First-principles data

Gd3Y13O24 in P1, U: 5, valence: 3 | r2SCAN+U, with Gd³⁺ and U = 5 eV | r2SCAN+U bandgap with 4f electrons treated as valence 4.51 eV
Gd₃AlO₆ in Cmc2₁, #36, U: 5, valence: 3 | r2SCAN+U, with Gd³⁺ and U = 5 eV | r2SCAN+U bandgap with 4f electrons treated as valence 4.64 eV